{"compound": "strontium scandate", "space_group": "No. 62", "method": "DFT-r2SCAN", "volume [Å³/atom]": 12}
{"compound": "I2O5", "space_group": "C2", "method": "DFT-r2SCAN", "volume [Å³/atom]": 15}
{"compound": "Mg2AuZn3", "space_group": "No. 194", "method": "DFT-r2SCAN", "volume [Å³/atom]": 16}
{"compound": "Ti2MoAl", "space_group": "Fm-3m", "method": "DFT-r2SCAN", "volume [Å³/atom]": 16}